- Cd2ZnSeTe2 (P3m1): DFT-PBEsol cell length a 4.398 Å, unit cell dimension c 10.80 Å
- Mg2CdZn3O6 (No. 156), point defect F(O) (site 3 of 6), 1 in 18: DFT-PBE cell length a 3.358 Å, unit cell dimension c 16.21 Å, mean dopant-site bond length (CN = 4) 2.227 Å, relative change in mean atomic volume 1.444 %
- ZrSnS2Se2 (No. 10), point defect Cl(Se), under +3% of biaxial strain in the (100) plane (on the ordered crystal's own axes), 25% Cl: PBE+D3(BJ) cell length a 5.884 Å, lattice parameter b 3.808 Å, unit cell dimension c 6.676 Å, mean dopant-site bond length (CN = 3) 2.785 Å, relative change in mean atomic volume 2.237 %
- zinc-blende InAs (F-43m): DFT-PBEsol cell length a 6.078 Å [measured: a = 6.06 Å (cubic)]
- ordered W0.5Mo0.5B2 (No. 160), point defect C(B) (site 3 of 4), 25% C: DFT (LDA) cell length a 2.848 Å, unit cell dimension c 22.59 Å, mean dopant-site bond length (CN = 3) 1.664 Å, relative change in mean atomic volume -1.161 %
- ZrPtS2Se2 (No. 156): rev-vdW-DF2 cell length a 3.676 Å, unit cell dimension c 11.16 Å
- Bi2Sb2Se3Te3 (No. 6): DFT-PBE cell length a 7.375 Å, lattice parameter b 4.254 Å, unit cell dimension c 10.96 Å, D_calc 6.360 g/cm³, nearest-neighbor distance averaged over all atoms 2.923 Å, β angle of the conventional unit cell 103.4 °
- WHfS2Te2 (P-6m2): PBE+D3(BJ) cell length a 3.498 Å, unit cell dimension c 12.77 Å
- RhCo (No. 166): DFT-PBEsol cell length a 2.604 Å, unit cell dimension c 12.48 Å, D_calc 11.00 g/cm³, nearest-neighbor distance averaged over all atoms 2.567 Å, minimum nearest-neighbour distance 2.567 Å
- PtSTe (No. 156): DFT-PBEsol cell length a 3.827 Å, unit cell dimension c 4.772 Å
- Ge3Si7 (Imm2), Ga substituting for Si (site 2 of 4), 14.3% Ga: DFT-PBE cell length a 3.920 Å, lattice parameter b 19.86 Å, unit cell dimension c 5.637 Å, mean dopant-site bond length (CN = 4) 2.461 Å, relative change in mean atomic volume 2.363 %
- WReO6 (No. 51): DFT-PBEsol cell length a 5.334 Å, lattice parameter b 3.771 Å, unit cell dimension c 10.67 Å